Simulation summary

Crystal	Space group	Case	Functional	E(ε) − E(0) [meV atom⁻¹]	Applied uniaxial stress (σ > 0 for tension) [GPa]
Al4CO4	Cmc21	+0.5% uniaxial strain along [001]	DFT (PBEsol)	0.118	0.747